Within r2SCAN+rVV10, the band of the antisymmetric B-H stretch of BH2 bonded to two Ge (one mode per cell) at the reacting site after the step B2H6(g) → BH3* + BH3(g) (at two bonded surface atoms (bare Ge and bare Ge)) on otherwise H-passivated (110) surface of Ge (1.4 nm² per periodic cell) (remark: not checked against measurements; the product may have lower forms) is found to have an integrated IR absorption intensity per cell, polarised along the surface normal of 1.4 km/mol. Within r2SCAN+rVV10, the band of the O-H stretch of weakly hydrogen-bonded OH bonded to two La (one mode per cell) at the reacting site before the step O-H* + HfCl4 → O-HfCl3* + HCl on hydroxylated hexagonal La<sub>2</sub>O<sub>3</sub>(0001) surface with 10.0 OH/nm² (1.2 nm² per periodic cell) (remark: one of several forms of this termination) is found to have an average interatomic distance in the bonds that stretch of 0.962 Å, a Cartesian IFC between the bonded atoms in the bond direction of 49.5 eV/Å² and a hydrogen-to-oxygen distance in the hydrogen bond of 2.55 Å. Within r2SCAN ΔSCF on r2SCAN+rVV10 geometries, a C atom (bonded to 3 H and C; one of 3 alike) of intact adsorbed tBuOH on hydroxylated (-111) surface of monoclinic HfO<sub>2</sub> with 2.3 terminal and 2.3 bridging OH groups per nm² (coverage = 0.76/nm2) (remark: its lab check passed, but had no case like this) is found to have an E<sub>B</sub>(C 1s) (adsorbate-free surface E<sub>vac</sub> = 0, calibrated to one experimental line) of 289.97 eV. Within ωB97M-V/C-PCM//B3LYP-D4, the silicon nitride wet-etch step in which water, aided by H<sub>3</sub>PO<sub>4</sub>, cleaves the Si-N bond of the model cluster SiF<sub>3</sub>-NHSi(NH<sub>2</sub>)<sub>3</sub> in aqueous solution (3 additional explicit water molecules, 1 M etchant, associative pathway, not the lowest path found) (remark: this method missed its lab check; ωB97M-V's Si-N barriers are far below those from measured etch rates) is found to have a Gibbs free energy of activation ΔG‡ at 25 °C for the greatest climb from the reactants or any previously reached minimum of 28.0 kJ/mol. Within PBE0-D3(BJ)/SMD//B3LYP-D4 with no outer waters and a literature proton hydration energy, the aqueous [WO<sub>2</sub>F<sub>3</sub>(OH)]²⁻/³⁻ couple (remark: the same calculation in ωB97M-V/SMD missed its lab check; the method's mean absolute error on like measurements is 0.38 V) is found to have a standard half-cell reduction potential versus SHE of -2.23 V. Within DFT (PBEsol), the band of the C-C stretch of CH2 bonded to two C (mixed with the rock of CH2 bonded to two C; the 2nd highest in wavenumber of 4 such; one mode per cell) at the reacting site after the step O-H* + Ir(EtCp)(cod) → O-Ir(cod)* + EtCpH (cod = 1,5-cyclooctadiene) on (101)-oriented alpha-cristobalite SiO<sub>2</sub> with 4.9 Q3 Si-OH surface sites per nm² (1.6 nm² per periodic cell) (remark: not checked against measurements; another conformer than in r2SCAN+rVV10; the product may have lower forms) is found to have an integrated IR absorption intensity per cell, polarised along the surface normal of 16 km/mol. the reaction AlH(dmap)* → AlH* + dmap* on Al-terminated NiAl(100) (dmap: 1-dimethylamino-2-propoxide) was studied in r2SCAN+rVV10//rev-vdW-DF2 (remark: this method puts whole depositions too far uphill), where its Δ<sub>r</sub>E for separately adsorbed species equals 0.02 eV. Within optB86b-vdW on r2SCAN geometries, vacancy-assisted Bi migration in titanium disilicide in Cmcm (replacing silicon, paired with a silicon vacancy, with a < c < b) (remark: the same calculation in r2SCAN missed its lab check) is found to have a Q at fixed vacancy concentration of 0.18 eV. A Sc–H defect pair (Sc<sub>Zr</sub>–H<sub>i</sub>) in monoclinic zirconium oxide (charge +1, spin 1/2, about C1 symmetry, nucleus: O with 3 Zr at 2.02 to 2.24 Å, 2.77 Å from the atom with the most spin) was studied in DD-PBE0 on HSE06 geometries (remark: a lower, rearranged state exists), where its ¹⁷O isotropic hyperfine coupling constant equals -8.06 MHz, its anisotropic part b of the ¹⁷O hyperfine interaction (A∥ = a<sub>iso</sub> + 2b) equals -9.04 MHz, its C<sub>Q</sub>(¹⁷O) equals -0.91 MHz and its Voronoi spin population of the atom equals 0.052 electrons. Within DFT (r2SCAN), a Mg–S defect pair (Mg<sub>Si</sub>–S<sub>C</sub>) in 4H-carborundum in P6<sub>3</sub>mc (4H polytype, charge 0, on the Si site with 4 C at 1.88 to 1.89 Å and the C site with 4 Si at 1.89 Å, atom: S with 3 Si at 2.15 to 2.16 Å and 1 Mg at 2.34 Å, part of the defect) is found to have a net Bader charge on S in the ground state of -1.58 e. Within BEEF-vdW on rev-vdW-DF2 geometries, an ordered monolayer of the carboxylic acid C9H18O2 (R-COOH → RCOO* + H*, R = octyl, H* on a surface anion) on bare RuO2(110) (3.4 molecules per nm², 2 per cell) (remark: this kind of calculation missed its lab check; r2SCAN+rVV10's magnetism here may be an artefact; such changes were mostly too negative; without spin, though the layer may be magnetic) is found to have a change in work function after coating (Δφ) of -0.73 eV. the gas-phase dissociative ionization e⁻ + PtCpMe3 → PtMe3⁺ + Cp + 2 e⁻ was studied in B2GP-PLYP-D3(BJ)//ωB97X-D3(BJ) (remark: not checked against measurements), where its thermochemical threshold at 0 K equals 9.89 eV.